1. AgPS (Pnma): r²SCAN+U bulk modulus B 61 GPa
2. Mg2 Sn2 Zn3 (R3m, #160): r²SCAN+rVV10 mean atomic volume 20 Å³/atom
3. Er1 I1 Se1 (Pmmn, #59): r²SCAN+rVV10 mean atomic volume 34 Å³/atom
4. GeTeS (P21/c): r²SCAN+D4 largest principal value of the lattice thermal conductivity tensor at 300 K from r²SCAN with van der Waals interactions 3.0 W/m·K
5. Ba6 O1 Sb3 (Cmc2₁, #36): r²SCAN+rVV10 bulk modulus B 25 GPa
6. Pr5GeSi2 (I4/mcm): r2SCAN width of the photon-energy interval showing hyperbolic behaviour 0.00 eV, chroma C* 4, CIELAB L* 74, a* value 2, color coordinate b* 4, minimum ħω_p over polarizations 1.73 eV
7. InNb3N4 (Pm-3m): r2SCAN mean atomic volume 11 Å³/atom
8. Li1 Sr1 Tl4 (Cmcm, #63): r2SCAN mean atomic volume 27 Å³/atom